{"compound": "Hf4O", "space_group": "C2/c", "system": "Zr_{Hf} defect (14-fold site), 1 in 24", "method": "optB88-vdW", "DOS within ~0.4 eV of EF [states/eV per atom]": 0.615}
{"compound": "Pt2Ta", "space_group": "Cmcm", "system": "(001)-oriented surface, 7.1 Å film", "method": "DFT (PBEsol)", "vacuum work function [eV]": 4.91}
{"compound": "MoHf4C5", "space_group": "R-3m", "method": "vdW-DF", "DOS within ~0.4 eV of EF [states/eV per atom]": 0.223}
{"compound": "SnTaTi", "system": "thin (001)-oriented layer, about 7 Å thick, with Al for the outermost Sn", "method": "HISS", "DOS within ~0.2 eV of EF [states/eV per atom]": 1.043}
{"compound": "Pu2SeS", "space_group": "P4/mmm", "method": "DFT (PBEsol)", "VRH Poisson's ratio": 0.269, "vL (polycrystal) [km s⁻¹]": 3.575, "aggregate shear-wave velocity VS [km s⁻¹]": 2.011, "ΘD (elastic) [K]": 235.8}
{"compound": "Zn3HgCd4Se8", "space_group": "P3m1", "system": "S_{Se} defect (site 4 of 8), 1 in 24", "method": "r²SCAN+D3(BJ)-ATM", "substitutional energy [eV]": -0.32}
{"compound": "Ba2F2BrI", "space_group": "P4mm", "system": "neutral v_{Ba} defect (site 1 of 2), 24-atom cell", "method": "hybrid DFT (HSE06)", "calculated largest gap near EF [eV]": 3.040, "calculated energy gap between occupied and unoccupied states [eV]": 1.524, "net spin magnetic moment per cell [μ_B]": 2, "max. atomic spin moment ms [μ_B]": 1.080}
{"compound": "ruthenium trioxide (RuO3)", "space_group": "P6322", "system": "Cl_{O} defect, 1 in 18", "method": "DFT (r2SCAN)", "a [Å]": 4.784, "c [Å]": 4.376, "mean distance between the dopant and its 2 nearest neighbours [Å]": 2.313, "volume change per atom [%]": 4.169}